Calculations on Cs2K4Zn2O5 (space group #12) with DFT-r2SCAN yield a density-of-states mass of conduction electrons of 0.45 m_0, an effective density of states at the conduction band edge at 300 K of 7.5e+18 per cm³, an energy offset of the second conduction band from the first of 1.55 eV, an effective mass of holes of 32 m_0, a density of states effective mass of holes of 22 m_0 and a VB effective density of states at 300 K of 2.6e+21 per cm³.
Calculations on C12H11ClN4O4 (space group P-1) with r2SCAN+rVV10 yield a density-of-states mass of conduction electrons of 5.1 m_0, an effective density of states at the conduction band edge at 300 K of 2.9e+20 per cm³, an energy offset of the second conduction band from the first of 0.11 eV, an effective mass of holes of 14 m_0, a density of states effective mass of holes of 8.8 m_0 and a VB effective density of states at 300 K of 6.5e+20 per cm³.
With r2SCAN+rVV10, we obtain for PbScInCl6 (space group #149) a density-of-states mass of conduction electrons of 12 m_0, an effective density of states at the conduction band edge at 300 K of 1.1e+21 per cm³, an energy offset of the second conduction band from the first of 0.00 eV, an effective mass of holes of 2.0 m_0, a density of states effective mass of holes of 2.3 m_0 and a VB effective density of states at 300 K of 8.7e+19 per cm³.
Calculations on KGaI4 (space group #14) with r2SCAN+rVV10 yield a density-of-states mass of conduction electrons of 2.2 m_0, an effective density of states at the conduction band edge at 300 K of 8e+19 per cm³, an energy offset of the second conduction band from the first of 0.03 eV, an effective mass of holes of 1.7 m_0, a density of states effective mass of holes of 1.6 m_0 and a VB effective density of states at 300 K of 5.3e+19 per cm³.
Calculations on Na2HgMnBr6 (space group #146) with r2SCAN+U+rVV10 yield a density-of-states mass of conduction electrons of 0.48 m_0, an effective density of states at the conduction band edge at 300 K of 8.4e+18 per cm³, an energy separation to the next conduction band of the same spin of 0.57 eV, an effective mass of holes of 1.2 m_0, a density of states effective mass of holes of 2.1 m_0 and a VB effective density of states at 300 K of 7.8e+19 per cm³.
Calculations on Fr2TlLaCl6 (space group #225) with r2SCAN+rVV10 yield a density-of-states mass of conduction electrons of 23 m_0, an effective density of states at the conduction band edge at 300 K of 2.8e+21 per cm³, an energy offset of the second conduction band from the first of 0.02 eV, an effective mass of holes of 0.67 m_0, a density of states effective mass of holes of 1.6 m_0 and a VB effective density of states at 300 K of 5e+19 per cm³.
Calculations on Ba2CdTeO6 (space group R-3) with DFT-r2SCAN yield a density-of-states mass of conduction electrons of 0.28 m_0, an effective density of states at the conduction band edge at 300 K of 3.7e+18 per cm³, an energy offset of the second conduction band from the first of 3.62 eV, an effective mass of holes of 2.7 m_0, a density of states effective mass of holes of 8.7 m_0 and a VB effective density of states at 300 K of 6.5e+20 per cm³.
With r2SCAN+rVV10, we obtain for Rb3Bi3US8 (space group #166) a density-of-states mass of conduction electrons of 4.5 m_0, an effective density of states at the conduction band edge at 300 K of 2.4e+20 per cm³, an energy separation to the next conduction band of the same spin of 0.00 eV, an effective mass of holes of 19 m_0, a density of states effective mass of holes of 9.1 m_0 and a VB effective density of states at 300 K of 6.9e+20 per cm³.